a free-standing (-101) film of 8 cation layers cut from monoclinic (P21/c) Hf0.5Zr0.5O2, Hf and Zr in alternate planes, with 1 × (O replaced by NH) on each face per 35 Å² cell by r2SCAN+rVV10 (remark: not checked against measurements) -> effective coordination number in cation layer 1 from the surface, averaged over both faces 5.2, effective coordination number in cation layer 2 from the surface, averaged over both faces 6.85, effective coordination number in cation layer 3 from the surface, averaged over both faces 6.7, effective coordination number in cation layer 4 from the surface, averaged over both faces 6.8
a free-standing (011) film of 8 cation layers cut from polar orthorhombic (Pca21) ZrO2, polar axis c, with 1 HCl taken up on each face per 38 Å² cell by r2SCAN+rVV10 (remark: not checked against measurements; it may have no barrier to the lower form; only metastable) -> effective CN in cation plane 1, counted from the surface toward which the polarization points 5.8, effective CN in cation plane 2, counted from the surface toward which the polarization points 6.9, effective CN in cation plane 3, counted from the surface toward which the polarization points 6.3, effective CN in cation plane 4, counted from the surface toward which the polarization points 6.4, effective CN in cation plane 5, counted from the surface toward which the polarization points 6.3, effective CN in cation plane 6, counted from the surface toward which the polarization points 6.5
freestanding (110)-oriented tetragonal HfO<sub>2</sub> (P42/nmc) thin film with a thickness of 6 cation layers, indexed on a 3.6 × 3.6 × 5.2 Å cell, with 2 × (O added as a peroxide) on each face per 26 Å² cell by r2SCAN+rVV10 (remark: not checked against measurements) -> effective coordination number in cation layer 1 from the surface, averaged over both faces 7.6, effective coordination number in cation layer 2 from the surface, averaged over both faces 6.6, effective coordination number in cation layer 3 from the surface, averaged over both faces 6.8
freestanding (101)-oriented rutile TiO<sub>2</sub> (P42/mnm) film 6 cation layers thick, 2×1 cell, with 1 H2O taken up on each face per 50 Å² cell by r2SCAN+rVV10 (remark: not checked against measurements) -> effective coordination number in cation layer 1 from the surface, averaged over both faces 4.5, effective coordination number in cation layer 2 from the surface, averaged over both faces 5.7, effective coordination number in cation layer 3 from the surface, averaged over both faces 5.9